Computed values

r²SCAN+rVV10 gives Ni substituting for Al at the coincidence interface of NiAl(110) with two sheets of graphene (most stable site, one antisite atom per 1.04 nm², matched at 9:20 surface cells, rotated by 30°, graphene strained by 0.8% and -1.2%) (remark: an idealized interface, with no sites tried inside the graphene) a shortest Ni-Ni distance from the antisite atom of 2.40 Å, a shortest Ni-Al distance from the antisite atom of 2.77 Å, a Bader charge of the Ni antisite atom of -0.19 e, a Hirshfeld magnetic moment of the Ni antisite atom of 0.00 μB and a Voronoi volume of the Ni antisite atom of 11.3 Å³.